Calculated properties

Calculations on an ordered monolayer of the amine C6H7N (R-NH2 → RNH2*, R = phenyl) on clean MgO(100) surface with BEEF-vdW on rev-vdW-DF2 geometries (remark: not checked against measurements; a small difference, which magnifies errors) yield a ΔE per added molecule (3.25 → 3.79 molecules/nm², ΔE < 0 favorable) of -0.4 eV.
Calculations on an ordered monolayer of the phosphonic acid C6H6F9O3P (R-PO(OH)2 → RPO3H* + ½ H2, R = 1H,1H,2H,2H-perfluorohexyl) on clean TiN(100) surface with BEEF-vdW on rev-vdW-DF2 geometries (remark: not checked against measurements; a small difference, which magnifies errors) yield a ΔE per added molecule (2.80 → 3.20 molecules/nm², ΔE < 0 favorable) of -4.7 eV and a ΔE per added molecule (3.20 → 3.74 molecules/nm², ΔE < 0 favorable) of -3.6 eV.
With optB88-vdW on rev-vdW-DF2 geometries, we obtain for an ordered monolayer of the phosphonic acid C6H2F5O3P (R-PO(OH)2 → RPO3H* + H*, R = pentafluorophenyl, H* on a surface anion) on clean α-Al2O3(0001) surface (remark: not checked against measurements; a small difference, which magnifies errors; at one density or more, protons moved, so the layer isn't quite the equation's product; at one density or more, includes a rearrangement of the surface) a ΔE per added molecule (2.04 → 2.56 molecules/nm², ΔE < 0 favorable) of -5.8 eV and a ΔE per added molecule (2.56 → 3.41 molecules/nm², ΔE < 0 favorable) of -2.6 eV.
Calculations on an ordered monolayer of the phosphonic acid C12H24F3O3P (R-PO(OH)2 → RPO3H* + H*, R = 12,12,12-trifluorododecyl, H* on a surface anion) on adsorbate-free monoclinic ZrO2(-111) surface with BEEF-vdW on rev-vdW-DF2 geometries (remark: not checked against measurements; a small difference, which magnifies errors; at one density or more, a proton has passed between the heads, so the equation gives their average form; at one density or more, protons moved, so the layer isn't quite the equation's product) yield a ΔE per added molecule (2.25 → 4.51 molecules/nm², ΔE < 0 favorable) of -1.3 eV.
Calculations on an ordered monolayer of the thiol C18H38S (R-SH → RS* + H*, R = octadecyl, H* on a surface anion) on bare rutile GeO2(110) with rev-vdW-DF2 (remark: not checked against measurements; sensitive to the slab's thickness; a small difference, which magnifies errors; at one density or more, not every molecule is bonded to the surface; at one density or more, protons moved, so the layer isn't quite the equation's product) yield a ΔE per added molecule (3.74 → 4.20 molecules/nm², ΔE < 0 favorable) of -1.1 eV.
Calculations on an ordered monolayer of the alcohol C18H38O (R-OH → RO* + H*, R = octadecyl, H* on a surface anion) on bare AlN(10-10) with rev-vdW-DF2 (remark: not checked against measurements; a small difference, which magnifies errors) yield a ΔE per added molecule (2.59 → 3.24 molecules/nm², ΔE < 0 favorable) of -4.6 eV and a ΔE per added molecule (3.24 → 4.32 molecules/nm², ΔE < 0 favorable) of -4.6 eV.
With optB88-vdW on rev-vdW-DF2 geometries, we obtain for an ordered monolayer of the amine C8H19N (R-NH2 → RNH2*, R = octyl) on clean Ni(111) single-crystal surface (remark: not checked against measurements; a small difference, which magnifies errors; at one density or more, not every molecule is bonded to the surface) a ΔE per added molecule (4.81 → 5.50 molecules/nm², ΔE < 0 favorable) of -1.4 eV.
Calculations on an ordered monolayer of the phosphonic acid C18H39O3P (R-PO(OH)2 → RPO3H* + ½ H2, R = octadecyl) on clean NiAl(110) surface with r²SCAN+rVV10 on rev-vdW-DF2 geometries (remark: not checked against measurements; a small difference, which magnifies errors) yield a ΔE per added molecule (3.46 → 4.33 molecules/nm², ΔE < 0 favorable) of -4.3 eV.
With rev-vdW-DF2, we obtain for an ordered monolayer of the amine C4H11N (R-NH2 → RNH2*, R = butyl) on bare rutile SnO2(110) (remark: not checked against measurements; sensitive to the slab's thickness; a small difference, which magnifies errors) a ΔE per added molecule (2.33 → 3.11 molecules/nm², ΔE < 0 favorable) of -1.7 eV.
Calculations on an ordered monolayer of the phosphonic acid C8H19O3P (R-PO(OH)2 → RPO3H* + H*, R = octyl, H* on a surface anion) on clean RuO2(110) surface with BEEF-vdW on rev-vdW-DF2 geometries (remark: not checked against measurements; r2SCAN+rVV10's magnetism here may be an artefact; a small difference, which magnifies errors; at one density or more, without spin, though the layer may be magnetic) yield a ΔE per added molecule (2.55 → 3.40 molecules/nm², ΔE < 0 favorable) of -1.2 eV.
With r²SCAN+rVV10 on rev-vdW-DF2 geometries, we obtain for an ordered monolayer of the aminosilane C11H19NSi (O-H* + R-SiMe2(NMe2) → O-SiMe2R* + HNMe2, R = benzyl) on OH-saturated 4H-SiC(0001), each outermost Si carrying one OH (remark: not checked against measurements; on the hexagonally stacked one of this polytype's two terraces; a small difference, which magnifies errors) a ΔE per added molecule (2.04 → 2.44 molecules/nm², ΔE < 0 favorable) of 0.5 eV and a ΔE per added molecule (2.44 → 3.05 molecules/nm², ΔE < 0 favorable) of -1.1 eV.
Calculations on an ordered monolayer of the thiol C11H25NS (R-SH → RS* + H*, R = 11-aminoundecyl, H* on a surface anion) on uncovered (10-10) surface of hexagonal wurtzite-type ZnO with BEEF-vdW on rev-vdW-DF2 geometries (remark: not checked against measurements; a small difference, which magnifies errors) yield a ΔE per added molecule (2.98 → 3.98 molecules/nm², ΔE < 0 favorable) of -2.1 eV and a ΔE per added molecule (3.98 → 4.47 molecules/nm², ΔE < 0 favorable) of -1.7 eV.
Calculations on an ordered monolayer of the carboxylic acid C7H5F9O2 (R-COOH → RCOO* + ½ H2, R = 1H,1H,2H,2H-perfluorohexyl) on bare Mo(110) with optB88-vdW on rev-vdW-DF2 geometries (remark: not checked against measurements; a small difference, which magnifies errors; at one density or more, a carboxylate has bent over, and binds through its carbon too) yield a ΔE per added molecule (2.38 → 2.86 molecules/nm², ΔE < 0 favorable) of -2.6 eV and a ΔE per added molecule (2.86 → 3.58 molecules/nm², ΔE < 0 favorable) of -3.1 eV.
Calculations on an ordered monolayer of the phosphonic acid C12H27O3P (R-PO(OH)2 → RPO3H* + ½ H2, R = dodecyl) on clean Nb(110) single-crystal surface with rev-vdW-DF2 (remark: not checked against measurements; a small difference, which magnifies errors) yield a ΔE per added molecule (3.72 → 4.34 molecules/nm², ΔE < 0 favorable) of -3.7 eV and a ΔE per added molecule (4.34 → 5.21 molecules/nm², ΔE < 0 favorable) of -3.6 eV.
Calculations on an ordered monolayer of the sulfonic acid C4H10O3S (R-SO3H → RSO3* + ½ H2, R = butyl) on clean Ir(111) single-crystal surface with rev-vdW-DF2 (remark: not checked against measurements; a thicker slab probably binds a little more strongly; a small difference, which magnifies errors) yield a ΔE per added molecule (3.93 → 4.49 molecules/nm², ΔE < 0 favorable) of -1.1 eV and a ΔE per added molecule (4.49 → 5.24 molecules/nm², ΔE < 0 favorable) of -0.4 eV.
Calculations on an ordered monolayer of the amine C12H27N (R-NH2 → RNH2*, R = dodecyl) on adsorbate-free W2N(001) (tetragonal, β-Mo2N prototype) with rev-vdW-DF2 (remark: not checked against measurements; the uncoated surface has a lower, rebuilt form; a small difference, which magnifies errors) yield a ΔE per added molecule (3.64 → 5.46 molecules/nm², ΔE < 0 favorable) of -1.9 eV.
With BEEF-vdW on rev-vdW-DF2 geometries, we obtain for an ordered monolayer of the thiol C10H5F17S (R-SH → RS* + H*, R = 1H,1H,2H,2H-perfluorodecyl, H* on a surface anion) on bare rutile TiO2(110) (remark: not checked against measurements; sensitive to the slab's thickness; a small difference, which magnifies errors; at one density or more, protons moved, so the layer isn't quite the equation's product) a ΔE per added molecule (2.61 → 3.49 molecules/nm², ΔE < 0 favorable) of -1.6 eV.
Calculations on an ordered monolayer of the silanetriol C11H24O3Si (O-H* + R-Si(OH)3 → O-Si(OH)2R* + H2O, R = undec-10-enyl) on β-phase Si3N4(0001) (areal densities: OH 6.0 nm⁻², NH 6.0 nm⁻²) with optB88-vdW on rev-vdW-DF2 geometries (remark: not checked against measurements; the silanes aren't cross-linked; the uncoated surface has a lower, rebuilt form; a small difference, which magnifies errors) yield a ΔE per added molecule (2.00 → 4.00 molecules/nm², ΔE < 0 favorable) of -1.0 eV.
Calculations on an ordered monolayer of the carboxylic acid C9H18O2 (R-COOH → RCOO* + ½ H2, R = octyl) on clean Re(0001) single-crystal surface with BEEF-vdW on rev-vdW-DF2 geometries (remark: not checked against measurements; a small difference, which magnifies errors) yield a ΔE per added molecule (3.81 → 4.36 molecules/nm², ΔE < 0 favorable) of -2.0 eV and a ΔE per added molecule (4.36 → 5.08 molecules/nm², ΔE < 0 favorable) of -1.5 eV.
Calculations on an ordered monolayer of the carboxylic acid C12H24O2 (R-COOH → RCOO* + ½ H2, R = undecyl) on clean Au(111) single-crystal surface with r²SCAN+rVV10 on rev-vdW-DF2 geometries (remark: not checked against measurements; without the herringbone reconstruction; a small difference, which magnifies errors) yield a ΔE per added molecule (3.92 → 4.58 molecules/nm², ΔE < 0 favorable) of -0.6 eV and a ΔE per added molecule (4.58 → 5.49 molecules/nm², ΔE < 0 favorable) of -1.4 eV.
With BEEF-vdW on rev-vdW-DF2 geometries, we obtain for an ordered monolayer of the thiol C10H5F17S (R-SH → RS* + ½ H2, R = 1H,1H,2H,2H-perfluorodecyl) on bare TiC(100) (remark: not checked against measurements; a small difference, which magnifies errors) a ΔE per added molecule (2.68 → 3.06 molecules/nm², ΔE < 0 favorable) of -0.2 eV and a ΔE per added molecule (3.06 → 3.57 molecules/nm², ΔE < 0 favorable) of -1.7 eV.
With optB88-vdW on rev-vdW-DF2 geometries, we obtain for an ordered monolayer of the phosphonic acid C11H26NO3P (R-PO(OH)2 → RPO3H* + ½ H2, R = 11-aminoundecyl) on bare RuAl(110) (remark: not checked against measurements; r2SCAN+rVV10's magnetism here may be an artefact; a small difference, which magnifies errors) a ΔE per added molecule (3.19 → 3.99 molecules/nm², ΔE < 0 favorable) of -3.0 eV.
Calculations on an ordered monolayer of the carboxylic acid C12H24O2 (R-COOH → RCOO* + ½ H2, R = undecyl) on clean Ta(110) single-crystal surface with rev-vdW-DF2 (remark: not checked against measurements; a small difference, which magnifies errors; at one density or more, a carboxylate has bent over, and binds through its carbon too) yield a ΔE per added molecule (3.72 → 4.35 molecules/nm², ΔE < 0 favorable) of -3.0 eV and a ΔE per added molecule (4.35 → 5.21 molecules/nm², ΔE < 0 favorable) of -3.2 eV.
With optB88-vdW on rev-vdW-DF2 geometries, we obtain for an ordered monolayer of the sulfonic acid C4H10O3S (R-SO3H → RSO3* + H*, R = butyl, H* on a surface anion) on bare hexagonal La2O3(0001) (remark: not checked against measurements; a small difference, which magnifies errors; at one density or more, includes a rearrangement of the surface) a ΔE per added molecule (2.99 → 3.74 molecules/nm², ΔE < 0 favorable) of -3.1 eV and a ΔE per added molecule (3.74 → 4.99 molecules/nm², ΔE < 0 favorable) of -1.0 eV.
Calculations on an ordered monolayer of the amine C4H11N (R-NH2 → RNH2*, R = butyl) on bare WC(0001), ending in W with r²SCAN+rVV10 on rev-vdW-DF2 geometries (remark: not checked against measurements; a small difference, which magnifies errors) yield a ΔE per added molecule (3.90 → 4.55 molecules/nm², ΔE < 0 favorable) of -1.0 eV and a ΔE per added molecule (4.55 → 5.47 molecules/nm², ΔE < 0 favorable) of -0.8 eV.
With rev-vdW-DF2, we obtain for an ordered monolayer of the silanetriol C8H20O3Si (O-H* + R-Si(OH)3 → O-Si(OH)2R* + H2O, R = octyl) on Si(111), with one OH on each top Si atom (remark: not checked against measurements; the silanes aren't cross-linked; a small difference, which magnifies errors) a ΔE per added molecule (3.13 → 3.91 molecules/nm², ΔE < 0 favorable) of -0.7 eV.
Calculations on an ordered monolayer of the carboxylic acid C7H6O2 (R-COOH → RCOO* + ½ H2, R = phenyl) on clean W(110) single-crystal surface with optB88-vdW on rev-vdW-DF2 geometries (remark: not checked against measurements; a small difference, which magnifies errors; at one density or more, a carboxylate has bent over, and binds through its carbon too; at one density or more, a ring has leant over, and binds through its carbons) yield a ΔE per added molecule (3.54 → 4.04 molecules/nm², ΔE < 0 favorable) of -1.9 eV and a ΔE per added molecule (4.04 → 4.72 molecules/nm², ΔE < 0 favorable) of -3.7 eV.
Calculations on an ordered monolayer of the phosphonic acid C18H39O3P (R-PO(OH)2 → RPO3* + H2, R = octadecyl) on clean Pt(111) single-crystal surface with optB88-vdW on rev-vdW-DF2 geometries (remark: not checked against measurements; a small difference, which magnifies errors) yield a ΔE per added molecule (3.75 → 4.28 molecules/nm², ΔE < 0 favorable) of -2.5 eV and a ΔE per added molecule (4.28 → 5.00 molecules/nm², ΔE < 0 favorable) of -1.2 eV.
With r²SCAN+rVV10 on rev-vdW-DF2 geometries, we obtain for an ordered monolayer of the amine C12H27N (R-NH2 → RNH2*, R = dodecyl) on clean GaN(10-10) surface (remark: not checked against measurements; a small difference, which magnifies errors; at one density or more, protons moved, so the layer isn't quite the equation's product) a ΔE per added molecule (2.43 → 3.04 molecules/nm², ΔE < 0 favorable) of -4.1 eV and a ΔE per added molecule (3.04 → 4.06 molecules/nm², ΔE < 0 favorable) of -2.4 eV.
Calculations on an ordered monolayer of the alkyne C20H38 (R-C≡CH → RCC* + ½ H2, R = octadecyl) on clean Ag(111) single-crystal surface with optB88-vdW on rev-vdW-DF2 geometries (remark: not checked against measurements; a small difference, which magnifies errors) yield a ΔE per added molecule (3.97 → 4.63 molecules/nm², ΔE < 0 favorable) of -2.4 eV and a ΔE per added molecule (4.63 → 5.56 molecules/nm², ΔE < 0 favorable) of -2.2 eV.
With BEEF-vdW on rev-vdW-DF2 geometries, we obtain for an ordered monolayer of the thiol C12H26S (R-SH → RS* + ½ H2, R = dodecyl) on clean Pd(111) single-crystal surface (remark: not checked against measurements; r2SCAN+rVV10's magnetism here may be an artefact; a small difference, which magnifies errors) a ΔE per added molecule (3.81 → 4.36 molecules/nm², ΔE < 0 favorable) of -1.2 eV and a ΔE per added molecule (4.36 → 5.09 molecules/nm², ΔE < 0 favorable) of 0.2 eV.
Calculations on an ordered monolayer of the sulfonic acid C12H26O3S (R-SO3H → RSO3* + H*, R = dodecyl, H* on a surface anion) on bare tetragonal SrTiO3(001), SrO-ended with BEEF-vdW on rev-vdW-DF2 geometries (remark: not checked against measurements; a small difference, which magnifies errors) yield a ΔE per added molecule (2.20 → 3.30 molecules/nm², ΔE < 0 favorable) of -3.1 eV and a ΔE per added molecule (3.30 → 4.95 molecules/nm², ΔE < 0 favorable) of -1.9 eV.